{"formula": "Zr2RhGe", "sg": "Pmc21", "xc": "r²SCAN", "⟨q_Bader⟩(Zr) [e]": 1.56, "⟨q_Bader⟩(Rh) [e]": -1.68, "⟨q_Bader⟩(Ge) [e]": -1.43}
{"formula": "ScNiSb", "sg": "P6₃/mmc", "xc": "r²SCAN", "⟨q_Bader⟩(Sc) [e]": 1.57, "⟨q_Bader⟩(Ni) [e]": -0.65, "⟨q_Bader⟩(Sb) [e]": -0.92}
{"formula": "V₄W₂Al₃C₃", "sg": "C2/c", "xc": "r²SCAN", "⟨q_Bader⟩(V) [e]": 1.06, "⟨q_Bader⟩(W) [e]": 0.12, "⟨q_Bader⟩(Al) [e]": 0.21, "⟨q_Bader⟩(C) [e]": -1.71}
{"formula": "ordered Hf₀.₅Ti₁.₅Rh", "sg": "P4mm", "xc": "r²SCAN", "⟨q_Bader⟩(Hf) [e]": 0.54, "⟨q_Bader⟩(Ti) [e]": 0.93, "⟨q_Bader⟩(Rh) [e]": -1.60}
{"formula": "Hf2FeCoPt2Al2", "sg": "P-4m2", "xc": "r²SCAN", "⟨q_Bader⟩(Hf) [e]": 1.67, "⟨q_Bader⟩(Fe) [e]": -0.61, "⟨q_Bader⟩(Co) [e]": -0.61, "⟨q_Bader⟩(Pt) [e]": -2.65, "⟨q_Bader⟩(Al) [e]": 1.59}
{"formula": "TaRhB", "sg": "Cmcm", "xc": "r²SCAN", "⟨q_Bader⟩(Ta) [e]": 1.57, "⟨q_Bader⟩(Rh) [e]": -0.69, "⟨q_Bader⟩(B) [e]": -0.88}
{"formula": "Tb₇CoI₁₂", "sg": "R-3", "xc": "r2SCAN+rVV10", "⟨q_Bader⟩(Tb) [e]": 1.58, "⟨q_Bader⟩(Co) [e]": -2.73, "⟨q_Bader⟩(I) [e]": -0.69}
{"formula": "Mg₇Sn₅", "sg": "C2/m", "xc": "r²SCAN", "⟨q_Bader⟩(Mg) [e]": 1.49, "⟨q_Bader⟩(Sn) [e]": -2.08}
{"formula": "CaAg₈Te₆", "sg": "R-3", "xc": "r2SCAN+rVV10", "⟨q_Bader⟩(Ag) [e]": 0.12, "⟨q_Bader⟩(Ca) [e]": 1.42, "⟨q_Bader⟩(Te) [e]": -0.39}
{"formula": "MnRhPtGa", "sg": "Pmmm", "xc": "r²SCAN", "⟨q_Bader⟩(Mn) [e]": 0.95, "⟨q_Bader⟩(Rh) [e]": -0.56, "⟨q_Bader⟩(Pt) [e]": -1.03, "⟨q_Bader⟩(Ga) [e]": 0.64}
{"formula": "SrAlVO₅", "sg": "C2/c", "xc": "r²SCAN", "⟨q_Bader⟩(Sr) [e]": 1.65, "⟨q_Bader⟩(Al) [e]": 2.59, "⟨q_Bader⟩(V) [e]": 2.25, "⟨q_Bader⟩(O) [e]": -1.30}
{"formula": "SrZnBr₄", "sg": "I4₁/a", "xc": "r2SCAN+rVV10", "⟨q_Bader⟩(Sr) [e]": 1.61, "⟨q_Bader⟩(Zn) [e]": 1.07, "⟨q_Bader⟩(Br) [e]": -0.67}
{"formula": "HfTi2NiRh2Al3", "sg": "Amm2", "xc": "r²SCAN", "⟨q_Bader⟩(Hf) [e]": 1.52, "⟨q_Bader⟩(Ti) [e]": 1.41, "⟨q_Bader⟩(Ni) [e]": -3.06, "⟨q_Bader⟩(Rh) [e]": -2.56, "⟨q_Bader⟩(Al) [e]": 1.28}
{"formula": "Ba₄Rh₃Cu", "sg": "Pmm2", "xc": "r²SCAN", "⟨q_Bader⟩(Ba) [e]": 1.08, "⟨q_Bader⟩(Rh) [e]": -1.20, "⟨q_Bader⟩(Cu) [e]": -0.71}
{"formula": "ordered Ba₀.₈Sr₀.₂O", "sg": "I4/m", "xc": "r²SCAN", "⟨q_Bader⟩(Ba) [e]": 1.48, "⟨q_Bader⟩(Sr) [e]": 1.55, "⟨q_Bader⟩(O) [e]": -1.49}
{"formula": "MnPO4", "sg": "Pnma", "xc": "r2SCAN+U", "⟨q_Bader⟩(Mn) [e]": 1.94, "⟨q_Bader⟩(P) [e]": 3.88, "⟨q_Bader⟩(O) [e]": -1.46}
{"formula": "UVB₄", "sg": "Pbam", "xc": "r²SCAN", "⟨q_Bader⟩(U) [e]": 1.62, "⟨q_Bader⟩(V) [e]": 1.09, "⟨q_Bader⟩(B) [e]": -0.68}
{"formula": "K2GaF5", "sg": "C2/m", "xc": "r²SCAN", "⟨q_Bader⟩(K) [e]": 0.90, "⟨q_Bader⟩(Ga) [e]": 2.19, "⟨q_Bader⟩(F) [e]": -0.80}
{"formula": "Au₅Ga₂Al₂", "sg": "P-1", "xc": "r²SCAN", "⟨q_Bader⟩(Au) [e]": -0.99, "⟨q_Bader⟩(Ga) [e]": 0.61, "⟨q_Bader⟩(Al) [e]": 1.86}
{"formula": "Rb3LiNp2S6", "sg": "C2/m", "xc": "r2SCAN+rVV10", "⟨q_Bader⟩(Rb) [e]": 0.80, "⟨q_Bader⟩(Li) [e]": 0.92, "⟨q_Bader⟩(Np) [e]": 2.06, "⟨q_Bader⟩(S) [e]": -1.24}
{"formula": "Ti₃Pd₄Au₂", "sg": "P-1", "xc": "r²SCAN", "⟨q_Bader⟩(Ti) [e]": 1.52, "⟨q_Bader⟩(Pd) [e]": -0.70, "⟨q_Bader⟩(Au) [e]": -0.88}
{"formula": "ordered SnI₁.₅Br₀.₅", "sg": "P-3m1", "xc": "r2SCAN+rVV10", "⟨q_Bader⟩(Sn) [e]": 1.02, "⟨q_Bader⟩(I) [e]": -0.47, "⟨q_Bader⟩(Br) [e]": -0.61}
{"formula": "C₆H₁₆Cl₂N₁₂O", "sg": "Cmc2₁", "xc": "r2SCAN+rVV10", "⟨q_Bader⟩(C) [e]": 1.75, "⟨q_Bader⟩(H) [e]": 0.51, "⟨q_Bader⟩(O) [e]": -1.23, "⟨q_Bader⟩(N) [e]": -1.33, "⟨q_Bader⟩(Cl) [e]": -0.77}
{"formula": "ZnPdF₄", "sg": "C2/c", "xc": "r²SCAN", "⟨q_Bader⟩(Zn) [e]": 1.53, "⟨q_Bader⟩(Pd) [e]": 1.34, "⟨q_Bader⟩(F) [e]": -0.72}
{"formula": "SrNiPdZn", "sg": "R3m", "xc": "r²SCAN", "⟨q_Bader⟩(Sr) [e]": 1.36, "⟨q_Bader⟩(Ni) [e]": -0.44, "⟨q_Bader⟩(Pd) [e]": -0.92, "⟨q_Bader⟩(Zn) [e]": 0.00}
{"formula": "ScZr₂Fe", "sg": "Imm2", "xc": "r²SCAN", "⟨q_Bader⟩(Sc) [e]": 1.15, "⟨q_Bader⟩(Zr) [e]": 0.42, "⟨q_Bader⟩(Fe) [e]": -2.00}
{"formula": "ordered PdSn₀.₅Si₀.₅", "sg": "P2₁/m", "xc": "r²SCAN", "⟨q_Bader⟩(Pd) [e]": -0.63, "⟨q_Bader⟩(Sn) [e]": 0.53, "⟨q_Bader⟩(Si) [e]": 0.72}
{"formula": "CaMnIn₅", "sg": "P4/mmm", "xc": "r²SCAN", "⟨q_Bader⟩(Ca) [e]": 1.30, "⟨q_Bader⟩(Mn) [e]": 0.24, "⟨q_Bader⟩(In) [e]": -0.31}
{"formula": "CaMg₃In₉", "sg": "C2/m", "xc": "r²SCAN", "⟨q_Bader⟩(Ca) [e]": 1.40, "⟨q_Bader⟩(Mg) [e]": 1.45, "⟨q_Bader⟩(In) [e]": -0.64}
{"formula": "V₂WPt₈", "sg": "C2/m", "xc": "r²SCAN", "⟨q_Bader⟩(V) [e]": 1.35, "⟨q_Bader⟩(W) [e]": 1.43, "⟨q_Bader⟩(Pt) [e]": -0.52}
{"formula": "TiV₂S₆", "sg": "C2/m", "xc": "r2SCAN+rVV10", "⟨q_Bader⟩(Ti) [e]": 1.82, "⟨q_Bader⟩(V) [e]": 1.58, "⟨q_Bader⟩(S) [e]": -0.83}
{"formula": "Eu₃MnO₆", "sg": "R-3", "xc": "r2SCAN+U", "⟨q_Bader⟩(Eu) [e]": 1.92, "⟨q_Bader⟩(Mn) [e]": 1.99, "⟨q_Bader⟩(O) [e]": -1.29}